Calculated properties

At the HSE06 level, Mo4 S2 Se1 Te5 (space group Pm) (remark: doubtful: it includes the strain energy of another functional's geometry) shows a mixing enthalpy with respect to Pmn21 Mo2STe3 and Pmn21 Mo2SSe3 of 0.754 meV atom⁻¹.